Simulation summary

Cu [Fm-3m], substitutional-interstitial Al-C pair (Al on the Cu site), 108-site cell, d_pair = 1.98 Å, 4 host neighbors in common, CN(C–Cu) = 5 by RPBE on rescaled r²SCAN geometries (remark: not checked against measurements; may not be converged with the k-mesh) => binding energy (positive if they attract) 0.024 eV